First-principles data

formula & space group & case & method & ionization potential [eV] & experimental value \\
\hline
bismuth telluride (Bi2Te3) & R-3m, rhombohedral & 2D sheet, 1 layer & DFT (LDA) & 5.54 & Bi2Te3 (R-3m): ionisation energy = 5.3 eV (photoemission threshold) \\